Task: estimate the HSE06 on r²SCAN geometries result for an O atom (bonded to 2 Ga and 1 Zn at 1.86 to 1.95 Å) (the higher in coupling of 2 such) in amorphous Ga-Zn oxide (Ga:Zn = 2:1) (defect-free, quenched sample 5) (remark: such values missed their lab check; a learned potential made the glass).
Answer: ¹⁷O NMR quadrupolar coupling parameter C_Q 5.99 MHz

Q: What does r2SCAN meta-GGA give for Hf on Zr's site in amorphous Ru50Zr50 (mean over sites) (remark: a learned potential made the glass)?
A: The QTAIM charge of Hf is 1.44 e, the V_Bader(Hf) is 14.6 Å³, the magnetic moment of Hf is 0 μB and the minimum interatomic distance to Hf is 2.55 Å.

Q: What does r2SCAN meta-GGA give for the 12 O atoms (those within 4 Å of the defect) at an O vacancy holding one H (charge +1; as H on metal; the missing O was bonded to 4 Zn; nearest metals Zn at 1.9 Å, Zn at 1.9 Å, Zn at 2.0 Å, Zn at 2.5 Å and Zn at 3.5 Å) in In-Zn-O in the amorphous phase (In:Zn at. ratio 1:2) (remark: not checked against measurements; a learned potential made the glass; without the cell's charged background, about 0.2 eV higher per unit of positive charge)?
A: The mean O 1s ΔBE (initial state, same atoms, defective minus defect-free) is 0.09 eV.

Task: estimate the PBEsol ΔSCF on r²SCAN+rVV10 geometries result for a C atom (bonded to 3 H and N; one of 8 alike) of intact adsorbed Hf(NMe2)4 on amorphous HfO₂ surface with F at an areal density of 6.7 atoms/nm² (coverage 0.84 per nm²) (remark: not checked against measurements; one small patch, and a learned potential made the glass; the surface is metastable, as it has a lower form).
Answer: core-level shift of C 1s, referenced to C bonded to 3 H and N in isolated Hf(NMe2)4, mean of 8 such atoms 0.60 eV

Task: estimate the RPBE//r²SCAN+rVV10 result for the reaction Ga* + F* + NH3(g) → Ga(NH2)* + HF(g) at a top Ga atom (originally bonded to 5 F) on fivefold-coordinated site on GaF₃(011̄2) (2.01 nm² cell) (remark: not checked against measurements).
Answer: ligand uptake energy (negative = exothermic) -0.26 eV

Q: What does r²SCAN molecular dynamics give for a recoiling Ga atom in gallium nitride [P6₃mc] (wurtzite structure, bonded to 4 N, 192-atom cell at 0 K, kicked along [0.78 0.11 -0.89 -1], 52° from pointing at a bonded neighbour, on a line that passes 1.1 Å from the Ga atom 4.4 Å ahead, one trajectory after a recoil of 29.7 eV)?
A: The PE at 6.21 fs, referenced to the perfect lattice is 2.35 eV, the PE at 8.72 fs, referenced to the perfect lattice is 3.79 eV, the PE at 11.29 fs, referenced to the perfect lattice is 5.01 eV, the PE at 18.11 fs, referenced to the perfect lattice is 8.23 eV, the PE at 25.56 fs, referenced to the perfect lattice is 11.33 eV and the PE at 39.34 fs, referenced to the perfect lattice is 14.59 eV.

Q: What does HISS give for a Cl_N center in 2H-aluminum nitride (net spin 1 μB at charge +1 and 0 μB at charge 0, in a metastable form at charge 0) (remark: this method missed its lab check)?
A: The (+1/0) defect level above the top of the valence band is 5.81 eV and the (+1/0) defect level below the bottom of the conduction band is 0.80 eV.

Q: What does DFT (PBEsol) give for nitrogen-doped polar orthorhombic ZrO₂ (space group Pca2_1), N on 3.12% of anion sites, compensating V_O on 1.56% of O sites ((001) film at -2% biaxial strain, Zr32O61N2 cell, uniform polarization reversal with the polar and spacer layers swapping roles) (remark: not checked against measurements)?
A: The polarization switching barrier is 54.4 meV per formula unit, the energy difference between the reversed and initial states at fixed dopant positions is 40.5 meV per formula unit and the ½ΔP on switching, c-axis component is 57.2 μC/cm².

Task: estimate the PW6B95-D3(BJ) on a saddle from the learned potential OrbMol-v2 result for the gas-phase ligand exchange Ni(CH2CHCH2)Cp + Ga(CH3)3 → Ni(CH3)Cp + Ga(CH2CHCH2)(CH3)2 (remark: not checked against measurements; DFT didn't confirm this saddle).
Answer: electronic energy of the transition state for step 1 of 2 on the singlet pathway relative to the separated reactants 31.4 kJ mol⁻¹

Q: What does LAK on r²SCAN geometries give for heavily doped AlSb (F-43m) with 3.12% substitution of Sb by Si ([Si] = 5.4×10²⁰ cm⁻³) (periodic array of neutral dopants, at the undoped r2SCAN+rVV10 lattice, no spin-orbit coupling) (remark: not checked against measurements)?
A: The free-hole-to-acceptor ratio p/NA is 1.

Task: estimate the r2SCAN meta-GGA result for an O atom (bonded to 1 In and 2 Ga; 3.59 Å from the defect) at interstitial H (charge +1; as a hydroxyl; nearest metals Ga at 2.3 Å, Ga at 2.6 Å, In at 2.7 Å, Zn at 3.0 Å and Ga at 3.2 Å) in amorphous 1:4:1 indium-gallium-zinc oxide (remark: such values missed their lab check; a learned potential made the glass).
Answer: ¹⁷O NMR quadrupolar coupling parameter C_Q 5.05 MHz and quadrupolar asymmetry parameter ηQ 0.47

Task: estimate the PBEsol + defect scattering theory result for O at a vacancy of Ni near Ni on Al's site in Ni₅Al₃ [Cmmm] (replacing one 4j Al atom, with the a axis shorter than b) (remark: not checked against measurements; probably only metastable against splitting into two defects).
Answer: average residual resistivity per at.% over crystal directions, dilute limit 40.0 μΩ cm per at.%

Q: What does LAK on r²SCAN geometries give for a Zn atom (bonded to 4 O; 3.96 Å from the defect) at an O vacancy with one H 3.8 Å away (charge -1; as H on metal; the missing O was bonded to 2 Ga and 1 Zn; the metals nearest to the vacant site are Zn at 1.7 Å, Ga at 1.8 Å, Zn at 2.1 Å, Zn at 2.4 Å and Zn at 2.8 Å) in Ga-Zn-O in the amorphous phase (Ga:Zn at. ratio 1:2) (remark: such values missed their lab check; a learned potential made the glass; metals trap two of the electrons, and in HSE06 such forms are almost never as stable as charge +1)?
A: The ⁶⁷Zn quadrupolar coupling constant C_Q is 16.1 MHz.

Q: What does HSE06 ΔSCF on r²SCAN+rVV10 geometries give for a surface O atom (bonded to 3 La, and to Al of the adsorbate; 0.3 Å below the adsorbate-free surface's top heavy atom; one of 2 alike) beside the adsorbed product of the step O-H* + O-AlEt2* → (O)2AlEt* + C2H6 (earlier: AlEt3 monomer binds at O-H and loses Et as C2H6) on hexagonal La₂O₃(0001) hydroxylated to 10.0 OH groups/nm² (coverage 0.83 per nm²) (remark: its lab check passed, but had no case like this; one of several forms of this termination; the surface is metastable, as it has a lower form; the substrate's O line converged slowly; the product may have lower forms; a little less sure, as it converged slowly)?
A: The binding energy offset of the oxygen 1s photoemission peak from the substrate's own peak is 0.47 eV.

Q: What does r2SCAN meta-GGA give for a free-standing 0.64 nm thick (110) film of HfN [Fm-3m] (4 atomic layers) (remark: magnetic here, unlike the bulk, perhaps spuriously; functionals differ widely on its moments)?
A: The maximum atomic magnetic moment is 0.41 μB, the lowest site magnetic moment (largest moment taken as positive) is 0.00 μB and the net magnetic moment per 8-atom cell (sum of atomic moments) is 0.90 μB.

Q: What does r²SCAN ΔSCF give for Cd on Ga's site in zinc-blende GaAs [F-43m] (charge -1, atom: As with 3 Ga at 2.41 Å and 1 Cd at 2.58 Å, 2.6 Å from the defect) (remark: such values missed their lab check; one k-point can split like atoms by about 0.3 eV)?
A: The As 3d binding energy shift with respect to the pristine bulk is -0.60 eV, the initial-state term of ΔEB(As 3d) (defective minus perfect crystal) is -0.62 eV and the final-state relaxation contribution to the As 3d BE shift from the perfect-lattice value is 0.02 eV.